Calculated properties

We ran r2SCAN+rVV10 on monoclinic Ba₃Rh₂In₂ (C2/m) and found that its formation energy from the elements is -0.33 eV atom⁻¹.
When trigonal Tb₂O₂Se (terbium oxide selenide) (P3̄m1) is calculated with r2SCAN+rVV10, the formation energy from the elements is -3.50 eV atom⁻¹.
We ran r²SCAN on orthorhombic MnFe₂Sn₃ (Cmmm) and found that its formation energy from the elements is 0.02 eV atom⁻¹.
When Y2ScN3 (P-3m1) is calculated with r²SCAN, the formation energy from the elements is -1.98 eV atom⁻¹.